compound & space group & system & theory & remark & result \\
\hline
B-tantalum pentoxide & No. 15 & Co(Ta) defect & HSE06 & - & distance from the Co atom to its nearest neighbour, O (charge +6) 1.75 Å; displacement of the Co atom from the lattice site (charge +6) 1.07 Å; distance from the Co atom to its nearest neighbour, O (charge +4) 1.73 Å; displacement of the Co atom from the lattice site (charge +4) 0.79 Å; distance from the Co atom to its nearest neighbour, O (charge -1) 1.82 Å; displacement of the Co atom from the lattice site (charge -1) 0.07 Å \\
PbZrO3 & Pbam & interstitial Co & r2SCAN & this charge state isn't settled & distance from the Co atom to its nearest neighbour, O (charge +4) 1.82 Å \\